Simulation summary

Crystal; Symmetry; Case; Functional; Remark; Highest stable charge q [e]
InAlP2; P-4m2, tetragonal; carbon interstitial; HSE06; "a lower state may be missing; a charge may not be stable; this method missed its lab check"; 2